DFT results

According to PBEsol, the band of the O-H stretch of hydrogen-bonded OH bonded to Si (one mode per cell) at the reacting site after the step O-HfCl3* + MeOH → O-HfCl2(OMe)* + HCl (earlier: HfCl4 binds at O-H and loses Cl as HCl) on α-cristobalite SiO<sub>2</sub>(101) surface with 4.9 single silanol groups per nm² (1.6 nm² cell) (remark: not checked against measurements; the product may have lower forms) has an infrared intensity (per cell, field normal to the surface) of 210 km/mol.